Computed values

SCAN predicts that AgPtSc in I4mm, tetragonal has a density of electronic states g(E) within roughly 0.2 eV on either side of the Fermi level of 0.470 states/eV per atom and a Fermi velocity averaged over the Fermi surface of 4.966 10⁵ m/s. r2SCAN+D3(BJ)-ATM predicts that Li2CaBr4 in C2/m has a formation enthalpy of -2.13 eV atom⁻¹. r²SCAN predicts that Ga3AlSbAs3 in Pm has a V/N of 24.2 Å³/atom. GGA-PBEsol predicts that BaLa<sub>2</sub>O<sub>6</sub>Sn in R3, rhombohedral (-3% axial strain in the [0001] direction) has a theoretical band gap of 3.18 eV. rVV10 predicts that Mo<sub>2</sub>SSe<sub>2</sub>Te in Pm, monoclinic has a V/N of 22.0 Å³/atom. MACE-MPA-0 (machine-learned potential) gives LiPdSiY in F-43m, cubic a V/N of 16.9 Å³/atom. HISS gives BeS<sub>5</sub>Zn<sub>4</sub> in I-4m2, tetragonal a theoretical E<sub>g</sub> (direct) of 4.323 eV, a hole conductivity effective mass (directional harmonic mean) of 0.441 m_0, a G<sub>H</sub> of 42.16 GPa, a modulus of elasticity (Hill average) of 108.7 GPa, a c<sub>11</sub> of 149.7 GPa and a c<sub>12</sub> of 37.13 GPa. BEEF-vdW gives CNNbZr in P4/mmm, tetragonal (remark: without LO-TO splitting) a highest phonon wavenumber at q = 0 (without LO–TO splitting) of 567 cm⁻¹.